{"formula": "InP", "case": "migration of the Al interstitial, path: the lowest for long-range travel, charge +1", "xc": "r2SCAN meta-GGA", "remark": "a rival form or path lies close; this method missed its lab check", "pressure derivative of the migration barrier, dE_m/dP [Å^3]": -5.0, "∂E_m/∂ε_biax in the (001) plane, tensile strain positive [meV/%]": 19, "lower limit over orientations of the slope of hopping barrier versus tensile strain, uniaxial loading along [110] [meV/%]": -24, "maximum strain derivative of the migration barrier over orientations, uniaxial stress along [110] (tensile strain positive) [meV/%]": 43}
{"formula": "cuprite Cu2O", "case": "migration of the N interstitial, path: the lowest for long-range travel, charge +1", "xc": "r2SCAN meta-GGA", "remark": "a rival form or path lies close; not checked against measurements", "pressure derivative of the migration barrier, dE_m/dP [Å^3]": -4.3}
{"formula": "C", "sg": "Fd-3m", "case": "Bi migration by the vacancy mechanism, path: the lowest for long-range travel, on C's site, paired with a vacancy of C, charge -1", "xc": "HSE06 hybrid DFT", "remark": "depends on the cell's size; the same calculation in r2SCAN missed its lab check", "pressure derivative of the migration barrier, dE_m/dP [Å^3]": 5.8, "lowest slope of migration energy vs. tensile biaxial strain in the (001) plane among hop orientations [meV/%]": -520, "maximum ∂E_m/∂ε_biax over orientations, (001) plane, tensile strain positive [meV/%]": 138, "lower limit over orientations of the slope of hopping barrier versus tensile strain, uniaxial loading along [110] [meV/%]": -257, "maximum strain derivative of the migration barrier over orientations, uniaxial stress along [110] (tensile strain positive) [meV/%]": 385}
{"formula": "cubic Y2O3", "sg": "Ia-3", "case": "vacancy-mediated La diffusion on the Y sublattice, path: the lowest for long-range travel, charge -3", "xc": "HSE06 hybrid DFT", "remark": "a rival form or path lies close; not checked against measurements", "pressure derivative of the migration barrier, dE_m/dP [Å^3]": -0.3, "lowest slope of migration energy vs. tensile biaxial strain in the (001) plane among hop orientations [meV/%]": -138, "maximum ∂E_m/∂ε_biax over orientations, (001) plane, tensile strain positive [meV/%]": 138, "lower limit over orientations of the slope of hopping barrier versus tensile strain, uniaxial loading along [110] [meV/%]": -142, "maximum strain derivative of the migration barrier over orientations, uniaxial stress along [110] (tensile strain positive) [meV/%]": 88}
{"formula": "Au", "sg": "Fm-3m", "case": "In migration by the vacancy mechanism, path: the lowest for long-range travel, on Au's site, paired with a vacancy of Au", "xc": "r2SCAN meta-GGA", "remark": "a rival form or path lies close; the same calculation in PBEsol missed its lab check", "pressure derivative of the migration barrier, dE_m/dP [Å^3]": 2.9, "lowest slope of migration energy vs. tensile biaxial strain in the (111) plane among hop orientations [meV/%]": -18, "maximum ∂E_m/∂ε_biax over orientations, (111) plane, tensile strain positive [meV/%]": -11, "lower limit over orientations of the slope of hopping barrier versus tensile strain, uniaxial loading along [100] [meV/%]": -46, "maximum strain derivative of the migration barrier over orientations, uniaxial stress along [100] (tensile strain positive) [meV/%]": 22}
{"formula": "rhombohedral AlLaO3", "sg": "R-3c", "case": "migration of the K interstitial, path: the lowest for long-range travel, charge +1", "xc": "r2SCAN meta-GGA", "remark": "rough, as the host's stress is far from linear; a rival form or path lies close; not checked against measurements", "pressure derivative of the migration barrier, dE_m/dP [Å^3]": 5.0, "∂E_m/∂ε_biax in the (001) plane, tensile strain positive [meV/%]": -91, "lower limit over orientations of the slope of hopping barrier versus tensile strain, uniaxial loading along [100] [meV/%]": -217, "maximum strain derivative of the migration barrier over orientations, uniaxial stress along [100] (tensile strain positive) [meV/%]": 98}
{"formula": "monoclinic ZrO2", "case": "migration of the Pt interstitial, path: the lowest for long-range travel along one line, charge +2", "xc": "HSE06 hybrid DFT", "remark": "a rival form or path lies close; not checked against measurements", "pressure derivative of the migration barrier, dE_m/dP [Å^3]": 6.8, "∂E_m/∂ε_biax in the (001) plane, tensile strain positive [meV/%]": -25, "strain derivative of the migration barrier for uniaxial stress along [100] (tensile strain positive) [meV/%]": 119}
{"formula": "Al", "case": "vacancy-mediated Au diffusion on the Al sublattice, path: the lowest for long-range travel", "xc": "RPBE", "remark": "a rival form or path lies close; the same calculation in PBEsol missed its lab check", "pressure derivative of the migration barrier, dE_m/dP [Å^3]": 3.9, "lowest slope of migration energy vs. tensile biaxial strain in the (111) plane among hop orientations [meV/%]": -29, "maximum ∂E_m/∂ε_biax over orientations, (111) plane, tensile strain positive [meV/%]": -3, "lower limit over orientations of the slope of hopping barrier versus tensile strain, uniaxial loading along [100] [meV/%]": -37, "maximum strain derivative of the migration barrier over orientations, uniaxial stress along [100] (tensile strain positive) [meV/%]": 10}
{"formula": "α-Ti", "sg": "P63/mmc", "case": "Pt migration by the vacancy mechanism, path: the lowest for long-range travel within one plane, on Ti's site, paired with a vacancy of Ti", "xc": "r2SCAN meta-GGA", "remark": "a rival form or path lies close; the same calculation in PBEsol missed its lab check", "pressure derivative of the migration barrier, dE_m/dP [Å^3]": -0.1, "∂E_m/∂ε_biax in the (001) plane, tensile strain positive [meV/%]": -37, "lower limit over orientations of the slope of hopping barrier versus tensile strain, uniaxial loading along [100] [meV/%]": -38, "maximum strain derivative of the migration barrier over orientations, uniaxial stress along [100] (tensile strain positive) [meV/%]": 41}
{"formula": "GaP", "case": "migration of the Au interstitial, path: the lowest for long-range travel, charge -1", "xc": "r2SCAN meta-GGA", "remark": "a rival form or path lies close; not checked against measurements", "pressure derivative of the migration barrier, dE_m/dP [Å^3]": -1.8, "lowest slope of migration energy vs. tensile biaxial strain in the (001) plane among hop orientations [meV/%]": -18, "maximum ∂E_m/∂ε_biax over orientations, (001) plane, tensile strain positive [meV/%]": 61, "lower limit over orientations of the slope of hopping barrier versus tensile strain, uniaxial loading along [110] [meV/%]": -46, "maximum strain derivative of the migration barrier over orientations, uniaxial stress along [110] (tensile strain positive) [meV/%]": 77}
{"formula": "Ni", "case": "vacancy-mediated Co diffusion on the Ni sublattice, path: the lowest for long-range travel", "xc": "DFT (PBEsol)", "remark": "a rival form or path lies close; the same calculation in RPBE missed its lab check", "pressure derivative of the migration barrier, dE_m/dP [Å^3]": 1.7, "lowest slope of migration energy vs. tensile biaxial strain in the (111) plane among hop orientations [meV/%]": -36, "maximum ∂E_m/∂ε_biax over orientations, (111) plane, tensile strain positive [meV/%]": -30, "lower limit over orientations of the slope of hopping barrier versus tensile strain, uniaxial loading along [100] [meV/%]": -85, "maximum strain derivative of the migration barrier over orientations, uniaxial stress along [100] (tensile strain positive) [meV/%]": 33}
{"formula": "theta-Al2O3", "case": "vacancy-mediated C diffusion on the O sublattice, path: the lowest for long-range travel along one line, charge -2", "xc": "DD-r²SCAN", "remark": "a rival form or path lies close; not checked against measurements", "pressure derivative of the migration barrier, dE_m/dP [Å^3]": -3.3, "∂E_m/∂ε_biax in the (001) plane, tensile strain positive [meV/%]": 264, "strain derivative of the migration barrier for uniaxial stress along [100] (tensile strain positive) [meV/%]": 201}